Calculations on the reaction Co(acac)2(g) + 2 SiH3N(CH3)2(g) → CoSi2(s) + 6/5 CH2CCCCH2(g) + 2 CH3NCH2(g) + 4 CO(g) + 43/5 H2(g) (acac: acetylacetonate) with optB88-vdW//rev-vdW-DF2 (remark: this method missed its lab check, putting depositions too far uphill) yield an electronic reaction energy of 11.87 eV, a reaction free energy with each gas at 1 bar (200 °C) of 1.58 eV, a reaction free energy with each gas at 1 bar (300 °C) of -0.18 eV and a reaction free energy with each gas at 1 bar (400 °C) of -1.95 eV.